* ditantalum pentoxide (Pmmn), under 12 GPa: DFT (PBE) (remark: doubtful) min. Ta–1NN distance 1.884 angstrom
* Ta6O13 (C2/m): DFT (PBE) min. Ta–1NN distance 1.812 angstrom, longest Ta bond length in the first coordination shell 2.174 angstrom
* HfTi2TaSi8 (Pm): r2SCAN meta-GGA min. Ta–1NN distance 2.625 angstrom, longest Ta bond length in the first coordination shell 2.824 angstrom
* ordered Nb0.5Ta0.5VO4 (Pm): DFT (PBE) min. Ta–1NN distance 1.896 angstrom, longest Ta bond length in the first coordination shell 2.146 angstrom
* TaPtS4 (P2/m): PBE+D3(BJ) min. Ta–1NN distance 2.435 angstrom, longest Ta bond length in the first coordination shell 2.480 angstrom
* TaSiC2 (Pm): r2SCAN meta-GGA min. Ta–1NN distance 2.015 angstrom, longest Ta bond length in the first coordination shell 2.178 angstrom
* ordered Ta0.5Nb0.5NiAl2 (Cm): DFT (PBEsol) min. Ta–1NN distance 2.670 angstrom, longest Ta bond length in the first coordination shell 2.818 angstrom
* YLuTa2O8 (C2): r2SCAN meta-GGA min. Ta–1NN distance 1.866 angstrom, longest Ta bond length in the first coordination shell 1.949 angstrom
* Ta2NbVO10 (Pm): DFT (PBE) min. Ta–1NN distance 1.856 angstrom, longest Ta bond length in the first coordination shell 2.255 angstrom
* W3Ta5 (P2/m): r2SCAN meta-GGA min. Ta–1NN distance 2.749 angstrom, longest Ta bond length in the first coordination shell 3.326 angstrom
* TaCr3VN5 (Cm): DFT (PBEsol) min. Ta–1NN distance 2.081 angstrom, longest Ta bond length in the first coordination shell 2.132 angstrom
* TaNb2VO10 (Pm): r2SCAN+D3(BJ) min. Ta–1NN distance 1.809 angstrom, longest Ta bond length in the first coordination shell 2.165 angstrom